First-principles data

vdW-DF run on CsMg2Cd2As3 (Pmmm, no. 47) (remark: doubtful: it includes the strain energy of another functional's geometry) finished: formation enthalpy = -0.55 eV/atom
r2SCAN+D3(BJ) run on ZrPt2SSe5 (P3m1, no. 156) finished: formation enthalpy = -0.82 eV/atom
OFR2 run on TaW2Ru (Fm-3m, no. 225) finished: formation enthalpy = 0.12 eV/atom
DFT (PBEsol) run on Co9InSn2 (P-3m1, no. 164) finished: formation enthalpy = 0.13 eV/atom
SCAN run on Ti4GaSn (P-6m2, no. 187) (remark: doubtful: it includes the strain energy of another functional's geometry) finished: formation enthalpy = -0.44 eV/atom
r2SCAN+rVV10 run on NaC12, sheet (remark: doubtful: it includes the strain energy of another functional's geometry) finished: formation enthalpy = -0.03 eV/atom
DFT (r2SCAN) run on ordered ReS0.5Se1.5 (P3m1, no. 156) (remark: doubtful: it includes the strain energy of another functional's geometry) finished: formation enthalpy = -0.20 eV/atom
DFT (r2SCAN) run on Mn2Fe3Pt5 (P4/mmm) (remark: not the ground state) finished: formation enthalpy = -0.45 eV/atom
DFT (r2SCAN) run on K2YBiS4 (P2/m) finished: formation enthalpy = -1.57 eV/atom
BLYP run on MoFeGa (I4mm, no. 107) (remark: doubtful) finished: formation enthalpy = 0.10 eV/atom
RPA@PBEsol run on ZrRuFeAl (F-43m) (remark: doubtful: it includes the strain energy of another functional's geometry) finished: formation enthalpy = -0.46 eV/atom
r2SCAN+rVV10 run on V2MoS2Se4 (P3m1, no. 156) finished: formation enthalpy = -0.89 eV/atom
MACE-MPA-0 (machine-learned potential) run on Ti3MoIr4 (R-3m, no. 166) finished: formation enthalpy = -0.57 eV/atom
DFT (r2SCAN) run on Hf2TaNiSi4 (Pmm2, no. 25) finished: formation enthalpy = -0.34 eV/atom
vdW-DF3-opt1 run on MgZnC (P4222, no. 93) finished: formation enthalpy = 0.38 eV/atom
SevenNet-l3i5 (machine-learned potential) run on ScNi2Cd (Fm-3m, no. 225) finished: formation enthalpy = -0.31 eV/atom
AM05 run on Cu2HgSnS4 (I-42m) (remark: doubtful: it includes the strain energy of another functional's geometry) finished: formation enthalpy = -0.27 eV/atom
DFT (PBEsol) run on ordered InAs0.75Sb0.25 (P-4m2, no. 115) finished: formation enthalpy = -0.16 eV/atom
DFT (PBEsol) run on CaMg2S3 (C2/m, no. 12) finished: formation enthalpy = -1.72 eV/atom
r2SCAN+D3(BJ) run on Hf2SSe3 (Fmm2) finished: formation enthalpy = -1.16 eV/atom
r2SCAN+SOC run on U3Si (I4/mcm, no. 140) finished: formation enthalpy = -0.26 eV/atom [experiment: formation enthalpy -22 kcal/mol (298 K)]
r2SCAN+rVV10 run on Ta4MoSSe9 (R3m) finished: formation enthalpy = -0.92 eV/atom
r2SCAN+D3(BJ) run on C28Cl14O6 (P21/c, no. 14) (remark: doubtful: it includes the strain energy of another functional's geometry) finished: formation enthalpy = -0.22 eV/atom
SevenNet-l3i5 (machine-learned potential) run on Gd6Cu2ZnAg3 (I4mm) finished: formation enthalpy = -0.30 eV/atom